r²SCAN gives Al$_{3}$PtY$_{4}$ (Pmm2, No. 25) (-3% equibiaxial strain in (010)) a longest Al bond length in the first coordination shell of 3.023 Å and an out-of-plane strain ε$_{⊥}$ for the (010) orientation of 2.563 %.
r²SCAN gives Ba3Sr3Ir3Al2Ga (Cm) (-0.8% uniaxial strain along [010]) a longest Al bond length in the first coordination shell of 2.487 Å and an average transverse strain of 0.249 %.
HSE06+D3 gives Al$_{3}$In$_{3}$Se$_{2}$Te$_{4}$ (Cm, No. 8) (-1% equibiaxial strain in (001)) a longest Al bond length in the first coordination shell of 2.729 Å and an out-of-plane strain ε$_{⊥}$ for the (001) orientation of 0.257 %.
HSE predicts that Al$_{2}$InScN$_{4}$ (Cmmm, No. 65) (at 3 GPa) has a longest Al bond length in the first coordination shell of 2.169 Å and a volumetric strain of -1.260 %.
r2SCAN+D3(BJ) predicts that Al6Te7Se (Pm) (at 2 GPa) has a longest Al bond length in the first coordination shell of 3.136 Å and a volumetric strain of -5.849 %.
HSE predicts that kyanite (Al$_{2}$SiO$_{5}$) (+3% uniaxial deformation along [010]) has a longest Al bond length in the first coordination shell of 2.045 Å and an average transverse strain of -0.563 %.
r²SCAN gives Al1 As2 Ga1 In2 Sb2 (Cm, no. 8) (uniaxial [001] strain of -0.8%) a longest Al bond length in the first coordination shell of 2.730 Å and an average transverse strain of 0.202 %.
r²SCAN predicts that Ca2Pt2Al (Immm) has a longest Al bond length in the first coordination shell of 2.517 Å.
r²SCAN predicts that Al$_{6}$Ag$_{2}$NiMo (Amm2, No. 38) (-1% uniaxial deformation along [100]) has a longest Al bond length in the first coordination shell of 3.197 Å and an average transverse strain of 0.308 %.
r²SCAN predicts that HfTiPd2Ni2Al2 (Pmn21) (-1% biaxial strain in the (001) plane) has a longest Al bond length in the first coordination shell of 3.126 Å and an out-of-plane strain ε$_{⊥}$ for the (001) orientation of 1.622 %.
HSE06+D3 gives AlInSe$_{3}$ (Cmc2$_{1}$, No. 36) (+1.5% equibiaxial strain in (010)) a longest Al bond length in the first coordination shell of 2.434 Å and an out-of-plane strain ε$_{⊥}$ for the (010) orientation of -1.129 %.
r²SCAN gives Ba$_{3}$GeAlSn$_{2}$ (Imm2, No. 44) (-1.5% uniaxial deformation along [100]) a longest Al bond length in the first coordination shell of 2.709 Å and an average transverse strain of 0.316 %.
r²SCAN gives Al$_{6}$Co$_{5}$ (Immm, No. 71) (-0.8% uniaxial deformation along [100]) a longest Al bond length in the first coordination shell of 2.946 Å and an average transverse strain of 0.161 %.
r²SCAN predicts that AlHf$_{7}$C$_{2}$N$_{2}$ (Pmm2, No. 25) (+3% equibiaxial strain in (001)) has a longest Al bond length in the first coordination shell of 2.078 Å and an out-of-plane strain ε$_{⊥}$ for the (001) orientation of -1.865 %.
r²SCAN gives Al$_{6}$CuRu$_{2}$ (C2/m, No. 12) (+2.4% uniaxial deformation along [100]) a longest Al bond length in the first coordination shell of 3.140 Å and an average transverse strain of -0.735 %.
r²SCAN predicts that AlHg$_{2}$CuTe$_{4}$ (Pmn2$_{1}$, No. 31) (-1% uniaxial deformation along [100]) has a longest Al bond length in the first coordination shell of 2.644 Å and an average transverse strain of 0.296 %.
GGA-PBEsol predicts that GaAlIn2Se4 (P1, no. 1) (-0.8% biaxial strain parallel to (010)) has a longest Al bond length in the first coordination shell of 2.432 Å and an out-of-plane strain ε$_{⊥}$ for the (010) orientation of 0.628 %.
GGA-PBEsol predicts that Al$_{2}$Fe$_{3}$ (Fdd2, No. 43) has a longest Al bond length in the first coordination shell of 3.015 Å.
r²SCAN gives AgAlO2 (Pna21) (+1.5% uniaxial strain along [010]) a longest Al bond length in the first coordination shell of 1.765 Å and an average transverse strain of -0.603 %.
HSE06+D3 gives C6H18AlCl3N2 (#62) (uniaxial [100] strain of +1%) a longest Al bond length in the first coordination shell of 2.183 Å and an average transverse strain of -0.355 %.
GGA-PBEsol predicts that Al$_{6}$PdCo$_{5}$ (Cmmm, No. 65) has a longest Al bond length in the first coordination shell of 3.028 Å.
r²SCAN gives AlCu$_{2}$Ag$_{2}$ (Imm2, No. 44) (-2% uniaxial deformation along [100]) a longest Al bond length in the first coordination shell of 2.964 Å and an average transverse strain of 0.965 %.
r²SCAN gives TiZn2Al5 (C2/m) (-2% biaxial strain in the (010) plane) a longest Al bond length in the first coordination shell of 3.037 Å and an out-of-plane strain ε$_{⊥}$ for the (010) orientation of 1.161 %.
HSE gives Ag1 Al2 Cu1 Te4 (P1, no. 1) (+2% biaxial strain parallel to (001)) a longest Al bond length in the first coordination shell of 2.845 Å and an out-of-plane strain ε$_{⊥}$ for the (001) orientation of -1.506 %.
r²SCAN gives Al$_{2}$In$_{3}$P$_{2}$N$_{2}$As (Pm, No. 6) (+3% uniaxial deformation along [001]) a longest Al bond length in the first coordination shell of 2.483 Å and an average transverse strain of -0.744 %.
HSE gives Al$_{6}$GaIn$_{3}$As$_{6}$Sb$_{4}$ (C2, No. 5) (+2% uniaxial deformation along [100]) a longest Al bond length in the first coordination shell of 2.656 Å and an average transverse strain of -0.634 %.
r²SCAN gives BiAlO$_{3}$ (C2/m, No. 12) (-1% equibiaxial strain in (001)) a longest Al bond length in the first coordination shell of 1.948 Å and an out-of-plane strain ε$_{⊥}$ for the (001) orientation of 1.075 %.
r²SCAN predicts that Al$_{3}$Cu$_{3}$MoNb (Pmm2, No. 25) has a longest Al bond length in the first coordination shell of 2.986 Å.
HSE predicts that AlInCu$_{2}$S$_{2}$Se$_{2}$ (P1, No. 1) (at 3 GPa) has a longest Al bond length in the first coordination shell of 2.377 Å and a volumetric strain of -3.795 %.
r²SCAN gives Al$_{4}$Ir$_{6}$Rh$_{3}$Ag$_{3}$ (Cm, No. 8) (at 2 GPa) a longest Al bond length in the first coordination shell of 3.141 Å and a volumetric strain of -0.912 %.
HSE gives In2GaAlN4 (Imm2, orthorhombic) a longest Al bond length in the first coordination shell of 1.934 Å.
r²SCAN gives Al$_{5}$IrTa$_{2}$ (C2/m, No. 12) (+3.6% uniaxial deformation along [010]) a longest Al bond length in the first coordination shell of 2.907 Å and an average transverse strain of -0.900 %.